Simulation summary

Crystal  Symmetry  Case  Method  Remark  Result
gaseous W(NH2)⁺  -  quintet, cation of: amidotungsten  ωB97X-D3(BJ)  -  ZPE 0.673 eV
F atom elimination upon electron attachment to isolated SnF4(PH3) yielding SnF3(PH3)⁻ as fragments held weakly together  -  -  ωB97M-V//ωB97X-D3(BJ)  not checked against measurements  reaction threshold energy from thermochemistry at 0 K 0.69 eV
Rh(PF3)3 adsorbed on RhAl(110) exposing both Al and Rh atoms  -  -  r2SCAN+rVV10//rev-vdW-DF2  the same calculation in rev-vdW-DF2 missed its lab check  E_f (vs. Rh(s), HF(g), PH3(g), H2(g)) -8.72 eV
epitaxial Mo strained to the in-plane lattice of Al(110)  -  2 atomic layers thick  r2SCAN+rVV10  -  electron work function 4.13 eV; min. distance, first deposited layer to substrate aluminum atoms 2.76 Å; size of the outermost atomic layer's Hirshfeld spin moment, per atom 0.84 Bohr magnetons; top-layer d-band center, εd − EF -0.14 eV
reaction Rh(acac)3(g) + 3/2 SiH4(g) → Rh(s) + 3/2 SiH3OC(CH3)(CHC(CH3)(O))(g) + 3/2 Hacac(g)  -  Hacac: acetylacetone (enol), acac: acetylacetonate  ωB97M(2) with measured sublimation enthalpies  the same calculation in ωB97M-V missed its lab check  ΔH(298 K) of reaction -1.03 eV
P substituting for Mo at the (112)[1-10] symmetric tilt grain boundary in C11b MoSi2  -  1.22 solute atoms per nm²  DFT-r2SCAN  -  d_min(P-Si) 2.41 Å; d_min(P-Mo) 2.46 Å; expansion normal to the boundary relative to the clean boundary 0.08 Å
adsorbate-free monoclinic WO3(001) surface  -  ordered monolayer of the thiol C4H10S (R-SH → RS* + H*, R = butyl, H* on a surface anion)  optB88-vdW on rev-vdW-DF2 geometries  not checked against measurements; a small difference, which magnifies errors; at one density or more, protons moved, so the layer isn't quite the equation's product  differential reaction energy per molecule from 1.84 to 3.69 molecules/nm² (negative = favorable) -1.4 eV
the gas-phase protolysis Si(CH3)3(N(CH3)2) + HCOOH → Si(CH3)2(N(CH3)2)(OCHO) + CH4  -  -  ωB97M-V//ωB97X-D3(BJ)  this method missed its lab check on activation energies  activation enthalpy at 298 K relative to the separated reactants on the singlet surface 147.8 kJ/mol
splitting of CH2CCH* into CH2C* + CH* on the mixed nitrogen/titanium-terminated TiN(100) surface  -  -  r2SCAN+rVV10//rev-vdW-DF2  not checked against measurements  energy of reaction with all species adsorbed separately 1.63 eV
low-density amorphous structure of InGaZnO4 at 5.53 grams per cubic centimetre  -  In atom (neighbours O at 2.01, 2.11, 2.17, 2.19 and 2.20 Å; nearest metal In at 3.13 Å; 2.55 Å from the defect) at interstitial H (charge +1; as a hydroxyl; nearest metals In at 2.5 Å, Zn at 2.6 Å, In at 2.6 Å, Zn at 2.7 Å and Ga at 2.9 Å)  HSE06 on r2SCAN geometries  such values missed their lab check, which had only other elements; a learned potential made the glass; includes a lasting rearrangement of the glass; the sign means little, as η is near 1  quadrupole coupling constant C_Q of ¹¹⁵In -346 MHz; asymmetry parameter η of the electric field gradient tensor 0.92
orthorhombic perovskite lanthanum gallate  -  -  DFT (LDA)  -  static relative permittivity (at 0 K) 25.9
bare (2×1) surface of three epitaxial Ge layers on Si(001)  -  reaction Ge2H6(g) → GeH3* + GeH3* (dissociative adsorption; the two halves go to facing atoms of two dimer rows) at whichever two nearby dimer atoms give the lowest path (bare Ge and bare Ge), 2.36 nm² simulation cell  r2SCAN+rVV10  -  zero-point vibrational energy (ZPVE) correction to the barrier height, measured from the adsorbed state 0.02 eV; difference in zero-point energy between the transition state and the separated reactants 0.01 eV; ZPE(adsorbed state before reaction) − ZPE(separated reactants) -0.01 eV; zero-point vibrational contribution to the energy of reaction, with the separated reactants as the zero of energy and the product as the final state 0.03 eV
gas-phase formation of Ga(C2H5)2(CH3O) and C2H6 from Ga(C2H5)3 and CH3OH by protonolysis  -  -  ωB97M-V//ωB97X-D3(BJ)  this method missed its lab check on activation energies  activation enthalpy at 298 K relative to the separated reactants on the singlet surface 29.8 kJ/mol
diplatinum silicide (Pt2Si)  No. 139  (110) surface, outer planes as cut: Pt2/Si/Pt2/Si at depths of 0.0/1.4/2.8/4.2 Å, axes: 4.0 × 4.0 × 6.0 Å  optB88-vdW//rev-vdW-DF2  not checked against measurements  surface formation energy (at mid-range chemical potentials) 2.09 J/m^2
silicon (Si)  -  (Al_Si + Zn_Si) complex, charge 0, spin 1/2, about Cs symmetry, nucleus: Si with 3 Si at 2.32 to 2.37 Å and 1 Zn at 2.39 Å, with the most spin, mean of 2 alike  DD-PBE0 on HSE06 geometries  the cell is far too small for this state; the isotropic part lacks core polarization  ²⁹Si isotropic hyperfine coupling constant -26.7 MHz; axial component b of the ²⁹Si hyperfine tensor (A∥ = a + 2b) -13.7 MHz
the reaction N2* → 2 N* on Al-terminated θ-CuAl2(001)  -  -  optB88-vdW//rev-vdW-DF2  not checked against measurements; the surface itself rearranges  energy of reaction with all species adsorbed separately -2.65 eV